We ran DFT (r2SCAN) on orthorhombic ScAlN2 [Pmc21] and found that its hole Fröhlich mass is 1.4 mₑ and its me* (Fröhlich model) is 2.3 mₑ. We ran DFT (r2SCAN) on orthorhombic Mg3HgS4 [Pmn21] and found that its hole Fröhlich mass is 1.6 mₑ and its me* (Fröhlich model) is 0.30 mₑ. We ran DFT (r2SCAN) on monoclinic diindium trisulfide (In2S3) [Cc] and found that its hole Fröhlich mass is 1.1 mₑ and its me* (Fröhlich model) is 0.22 mₑ. We ran DFT (r2SCAN) on tetragonal yttrium vanadate (YVO4) [I41/amd] and found that its hole Fröhlich mass is 5.4 mₑ and its me* (Fröhlich model) is 1.2 mₑ. When shandite-type Co3InSnS2 is calculated with DFT (r2SCAN), the hole Fröhlich mass is 1.0 mₑ and the me* (Fröhlich model) is 3.1 mₑ. When monoclinic titanium trisulphide (TiS3) [P21/m] is calculated with DFT (r2SCAN), the hole Fröhlich mass is 0.98 mₑ and the me* (Fröhlich model) is 1.1 mₑ. When rock-salt ZnO [Fm-3m] is calculated with DFT (r2SCAN), the hole Fröhlich mass is 1.2 mₑ and the me* (Fröhlich model) is 0.22 mₑ. We ran DFT (r2SCAN) on GeTe2 [I-42d] and found that its hole Fröhlich mass is 0.34 mₑ and its me* (Fröhlich model) is 0.37 mₑ.